At the MACE-MPA-0 (machine-learned potential) level, the Si<sub>Ga</sub> defect in GaMo<sub>2</sub>C MAX phase (1 out of 8) shows a substitution energy E<sub>sub</sub> of 0.02 eV.
At the DFT (r2SCAN) level, triclinic CdZn<sub>3</sub>As<sub>4</sub>O<sub>14</sub> [P1] shows an average distance from Cd to its 5 nearest neighbors of 2.278 Å.
According to hybrid DFT (HSE06), PbCO2Cl [C2/m] has a computed bandgap of 4.50 eV.
At the r2SCAN+D3(BJ) level, orthorhombic VNb<sub>3</sub>S<sub>8</sub> [Imm2] shows a formation enthalpy of -1.24 eV atom⁻¹.
According to DFT-PBEsol, a (11-20)-oriented slab of BaGeAs (roughly 9 Å in thickness, outermost As sites occupied by Al) has a computed bandgap of 0.00 eV.
At the r2SCAN+SOC level, orthorhombic SrBa<sub>3</sub> [Cmcm] shows a density of electronic states g(E) within roughly 0.2 eV on either side of the Fermi level of 1.256 states/eV per atom.
According to PET-OMat-S (machine-learned potential), tetragonal Pd<sub>2</sub>Ca<sub>4</sub>N [I4/mmm] has a volume of 23.9 Å^3/atom.
According to DFT-PBEsol, the (11-20) surface of IrNiSi4 [R-3m] (3.9 Å film) has an electron work function of 4.78 eV.
At the PET-OMat-S (machine-learned potential) level, the neutral Ag<sub>Pd</sub> defect (site 2 of 5) in tetragonal AgPd<sub>14</sub>Mn [P4/mmm] (pure-element reservoirs, 32-atom supercell) shows a formation energy E<sub>f</sub> of -0.16 eV.
According to SevenNet-l3i5 (machine-learned potential), monoclinic NiPdPt<sub>2</sub>Fe<sub>2</sub> [Cm] has a K<sub>0</sub> of 191 GPa.
At the HSE12 level, the neutral O<sub>i</sub> defect in trigonal V<sub>2</sub>ZnO<sub>4</sub> [P3m1] (cell size N<sub>atoms</sub> = 42) shows a M<sub>tot</sub> per cell of 22 Bohr magnetons and a largest on-site spin moment of 1.668 Bohr magnetons.
According to DFT (r2SCAN), the monoclinic SnCdAsSb (010) surface [Cc] (t<sub>film</sub> = 9.0 Å) has an ionization energy of 5.02 eV.